DFT results

Mo9NiSi6 in Cm by r²SCAN+rVV10 → volume 14 Å³ per atom